Calculated properties

| Formula | Space group | Case | Method | Remark | Result | lab value |
|---|---|---|---|---|---|---|
| CGe2Si2Sn | No. 119 | (100) facet, 3.7 Å thick film | PBE | doubtful | work function 4.08 eV | - |
| rock-salt BaTe | No. 225 | (110) facet, 22.6 Å thick film | PBE | - | electron affinity 2.67 eV | BaTe (cubic, Fm-3m): electron affinity = 1.43 eV (298 K) |
| FHNa2 | No. 123 | (110) facet, 9.4 Å thick film | PBEsol+D3(BJ) | - | ionization energy 4.36 eV | - |
| niobium tin sulfide NbSnS4 | - | sheet | LDA | - | work function 5.95 eV | - |
| Al2SeS | R3m | sheet, 1 layer | PBE+D3(BJ) | doubtful | electron affinity 3.94 eV | - |
| Ge2Pd12Si3Zr | No. 174 | - | PET-OMAD-S (machine-learned potential) | - | shear modulus (Hill average) 30.84 GPa; Young's modulus (Hill average) 87.10 GPa; elastic constant C11 234.2 GPa; elastic constant C12 167.4 GPa; elastic constant C13 169.4 GPa; elastic constant C33 156.7 GPa | - |
| Cs2Au2I3Cl3 | Fmm2 | - | HSE06 | - | theoretical band gap 1.65 eV | - |
| Mn2Co3Ni3 intermetallic | No. 115 | zinc-on-nickel substitution (Zn_Ni) (next to 4 Co, 4 Mn and 4 Ni), 16.7% Zn substitution | vdW-DF-cx | - | density of states within about 0.4 eV of the Fermi level 1.285 states/eV per atom; spin polarisation near the Fermi level 28.58 %; net spin moment of the cell 15.05 μB; largest spin moment on one atom 2.668 μB | - |
| CoNiCu intermetallic | No. 12 | (100) facet, 12.2 Å thick film | PBE | - | work function 5.21 eV | - |
| δ-GaSe | - | sheet, 4 ML | r2SCAN+D4 | - | ionization energy 5.49 eV | GaSe (phase not stated): ionisation energy = 5.4 eV |
| AlGa2InN6Y2 | No. 1 | - | PBE | - | energy of formation -0.81 eV/atom | - |
| ordered Ga0.5Al0.5As | No. 8 | (010) facet, 10.0 Å thick film | HSE06@PBE | - | ionization energy 5.66 eV | - |
| A15 Nb3Ga | Pm-3n | In substituting for Ga, 1 in 8 | PBEsol | - | lattice constant a 5.135 Å; mean distance from the doped site to its 12 nearest neighbours 2.934 Å; change in volume per atom 1.127 % | - |
| rutile GeO2 | - | (110) facet, 9.4 Å thick film | MACE-MPA-0 (machine-learned potential) | - | surface energy 1.01 J/m2 | - |
| ordered WSe1.5S0.5 | - | sheet | PBEsol | - | lattice constant a 3.238 Å; lattice constant b 5.605 Å; height between the outermost atoms 3.398 Å | - |
| TaNbSb2O10 | P1 | - | MACE-MPA-0 (machine-learned potential) | - | bulk modulus 118 GPa | - |